| crystal | space group | system | functional | remark | result |
|---|---|---|---|---|---|
| β-gallia | - | nearest-neighbor V$_{O}$–N$_{O}$ pair, charge 0, spin 1/2, on the O site with 3 Ga at a mean 1.91 Å and the O site with 4 Ga at a mean 2.01 Å, about Cs symmetry, nucleus: O with 3 Ga at 1.83 to 1.94 Å, 4.3 Å from the atom with the most spin | PBEsol on HSE06 geometries | this charge is never the stable one | isotropic ¹⁷O hyperfine constant A$_{iso}$ -15.2 MHz; electron–nuclear dipolar coupling constant T for ¹⁷O (A∥ = A$_{iso}$ + 2T) -0.54 MHz; e²qQ/h for ¹⁷O 5.21 MHz; N↑ − N↓ in the atom's Voronoi cell 0.006 electrons |
| α-quartz SiO2 | P3221 | Al on Si's site next to a vacancy of O, charge -1, atom: O with 1 Si at 1.58 Å and 1 Al at 1.74 Å, 1.7 Å from the defect | r2SCAN ΔSCF | such values missed their lab check | E$_B$(O 1s) − E$_B$(O 1s, perfect crystal) -2.43 eV; O 1s initial-state CLS vs. defect-free bulk -2.17 eV; screening contribution to the O 1s binding-energy shift with respect to the pristine crystal -0.26 eV |
| dissociative electron attachment to gas-phase CHFCl$_2$ yielding F⁻ and CHCl$_2$ | - | - | ωB97M-V//ωB97X-D3(BJ) | not checked against measurements | thermodynamic threshold (T = 0 K) 1.31 eV |
| dissociation step *CH$_3$OH → *CH$_3$ + *OH on the (10$\bar{1}$5) facet of Ru | - | - | optB88-vdW//rev-vdW-DF2 | the same calculation in rev-vdW-DF2 missed its lab check; a lower path, on which other bonds change too, may exist | activation energy from the adsorbed reactant 1.22 eV; transition-state energy relative to the gas-phase reactant 0.18 eV |
| c-boron nitride | - | As$_{B}$ defect, charge-neutral | r2SCAN + T-matrix | not checked against measurements | phonon frequency at the scattering resonance 6.7 THz |
| 2H-tungsten(IV) selenide | #194 | Au$_{W}$ defect | HSE06 | a charge may not be stable | lower end of the stable charge-state range -2 e |
| Li5Ni3N3 | P-62m | - | RPBE | - | a 6.6441 angstrom; lattice parameter c 3.4885 angstrom |
| gas-phase reaction MoCl5 + HOSiH2OSiH2OH → Mo(OSiH2OSiH2OH)Cl4 + HCl | - | second reactant: a molecular model of a pair of neighbouring silanols; surface modeled: silica | PW6B95-D3(BJ)//ωB97X-D3(BJ) | not checked against measurements; the new group bends back onto the metal, which a surface may not allow | 298 K reaction enthalpy -67.4 kJ/mol |